First-principles data

Task: estimate the AM05 result for Ba3La3YO9 in R3 (remark: doubtful: it includes the strain energy of another functional's geometry).
Answer: energy of mixing from Ba3Y4O9 and Ba3La4O9 in the R3 structure 15.66 meV/atom